First-principles data

formula  system  method  remark  free-surface segregation energy from a substitutional site in bulk Rh (negative if bound) (solute on the TaN fracture surface) [eV]
cobalt at the coincidence-lattice interface of rhodium (111) with the tantalum-terminated (0001) face of WC-type TaN  1.00 nm² of interface per solute atom, surface cell ratio 16:13, relative rotation 13.9°, residual TaN strain 1.5% / 1.5%  DFT (r2SCAN)  not checked against measurements; an idealized interface, with no sites tried inside the TaN; the host has moments that may be an artifact; the conductor would break within itself first  -0.23